Si in place of Mo at the coincidence heterointerface of tetragonal MoSi₂(110) and pure Ti(0001), one antisite atom in 0.71 nm², cells matched 4:9 at the surfaces, in-plane twist 0.1°, Ti strains 2.8% and 2.5% | r2SCAN (remark: this method missed its lab check; an idealized interface, with no sites tried inside the Ti; the conductor would break within itself first) | change in work of separation per antisite atom after Rice and Wang, antisite on the Ti fracture surface, negative if embrittling 0.09 eV | change in the work of separation per area (antisite atom on the Ti fracture surface) 0.02 J/m²
ordered Hf₀.₅Zr₀.₅O₂ in Pc, #7, nearest-neighbor V(O)–Mg(Hf) pair, at an O site coordinated by 2 Hf and 1 Zr (mean distance 2.11 Å), magnetic moment 1 μB in charge state -1 and 0 μB in charge state -2, metastable configuration in charge state -2 | HSE06 (remark: such energies were too low in their lab check) | vertical defect-to-conduction-band transition energy, initial charge -2 1.80 eV
short-circuited Mo(110)/Hf₀.₅Zr₀.₅O₂(001)/Mo(110) capacitor with a polar Pca2_1 film, 8 cation planes thick, ordered alloy, bcc Mo strained to fit the film, single domain, polarization counted from cubic fluorite, with In in place of all the outermost cations and 1/2 O removed for each outermost cation at its top interface, polarized away from the top interface | r²SCAN+rVV10 (remark: not checked against measurements; an interface reacted) | ratio of the out-of-plane polarization in the middle of the film to that of the bulk 52 %
reaction Rh(EtCp)(chd)* + O* → Rh(cyclo[CH2CHCHCHCHCH])(EtCp)* + OH* on Rh(111) precovered with 7.6 O per nm², 1.57 nm² cell, chd: 1,3-cyclohexadiene | harmonic transition-state theory on RPBE//rev-vdW-DF2 (remark: the layer rearranges into a lower form than its reference; includes a transfer of charge that depends on the cell, and is probably overstated; the layer has a lower arrangement that the search missed; the search may have missed a lower arrangement of the layer; may be too fast, as any rise to the separated fragments isn't counted) | log10 of the forward rate constant in site⁻¹ s⁻¹ at 200 °C and unit coverages 5.7 | log10 of the forward rate constant in site⁻¹ s⁻¹ at 300 °C and unit coverages 6.9 | log10 of the forward rate constant in site⁻¹ s⁻¹ at 400 °C and unit coverages 7.8